A complex of C incorporated on the B sublattice and a N vacancy (C_B–V_N) in h-boron nitride (at the measured lattice, charge +1, spin 1/2, about C2v symmetry, nucleus: B with 3 N at 1.44 to 1.45 Å, 5.16 Å from the atom with the most spin, mean of 2 alike) was studied in HSE06 (remark: in a test radical the isotropic part was over 25% off the all-electron value), where its ¹¹B isotropic HFCC equals 7.54 MHz and its ¹¹B anisotropic hyperfine constant b (A∥ = a + 2b) equals 0.99 MHz.